First-principles data

We ran PBEsol on Mo2NbN3 [P-6m2] ((10-10)-plane biaxial strain: -1%) and found that its volume is 10 Å³ per atom.